trigonal Rb₂LiCoCl₆ (P3̄m1, #164)
functional: PET-OMat-S (machine-learned potential)
bulk modulus: 10 GPa